First-principles data

| formula | symmetry | method | result |
|---|---|---|---|
| Cu₂GeTeSe₂ | Imm2, No. 44 | r²SCAN | D_calc 5.76 g/cc; decomposition energy ΔEd (compound minus competing phases) 11 meV/atom; DOS at EF 0.03 per eV per atom |
| CaY₅Bi₆ | C2/m, No. 12 | r2SCAN+rVV10 | D_calc 7.63 g/cc; decomposition energy ΔEd (compound minus competing phases) 13 meV/atom; atomization energy per atom 4.36 eV/atom; DOS at EF 0.21 per eV per atom |
| Li₃Ni₄Si₂ | P3̄m1, No. 164 | r²SCAN | D_calc 5.36 g/cc; decomposition energy ΔEd (compound minus competing phases) 23 meV/atom; atomization energy per atom 4.04 eV/atom; DOS at EF 0.49 per eV per atom |
| AgCu₂SbSe₄ | I4̄, No. 82 | r2SCAN+rVV10 | D_calc 5.87 g/cc; decomposition energy ΔEd (compound minus competing phases) 38 meV/atom; atomization energy per atom 3.30 eV/atom; DOS at EF 0.22 per eV per atom |
| Ti₄GaC₂ | P6₃/mmc, No. 194 | r²SCAN | D_calc 5.04 g/cc; decomposition energy ΔEd (compound minus competing phases) 43 meV/atom; atomization energy per atom 6.06 eV/atom; DOS at EF 0.36 per eV per atom |
| CuHg₂InSe₄ | Pmn2₁, No. 31 | r²SCAN | D_calc 6.90 g/cc; decomposition energy ΔEd (compound minus competing phases) 6 meV/atom; atomization energy per atom 2.57 eV/atom |
| Li3ScBr6 | C2 | r2SCAN+rVV10 | D_calc 3.73 g/cc; decomposition energy ΔEd (compound minus competing phases) 3 meV/atom; atomization energy per atom 3.61 eV/atom |
| LaZnB₅O₁₀ | P2₁/c, No. 14 | r²SCAN | D_calc 4.36 g/cc; decomposition energy ΔEd (compound minus competing phases) 0 meV/atom; atomization energy per atom 6.54 eV/atom |